DFT results

Q: What does r²SCAN give for Mo2Si (space group I4/mcm)?
A: The cell volume per atom is 14 A^3/atom.

Task: estimate the r²SCAN result for Ta3Te2 (space group R32, #155).
Answer: cell volume per atom 24 A^3/atom